crystal & theory & valence offset (film less substrate) [eV] & conduction offset (film less substrate) [eV] \\
\hline
Pnma Li3PO4(100)/Pna21 ZnSiN2(100) interface & r²SCAN+rVV10 with HSE06 band edges & -3.08 & 0.00198 \\